Simulation summary

Formula & Symmetry & System & Functional & Calculated bandgap energy [eV] \\
\hline
triclinic CoCuP$_4$ & P-1 & - & GGA-PBE & 0.00 \\
LaYNi2C4 & Pmm2 & 1 + 1 superlattice & GGA-PBE & 0.00 \\